First-principles data

Task: estimate the DFT (r2SCAN) result for Zr8C6Bi5 (P2/m, monoclinic).
Answer: theoretical density 8.19 g/cm³, energy relative to the most stable decomposition products 66 meV/atom and atomisation energy per atom 6.12 eV atom⁻¹

Task: estimate the DFT (r2SCAN) result for LiLa2YTa2O8F4 (C2/c).
Answer: B_0 121 GPa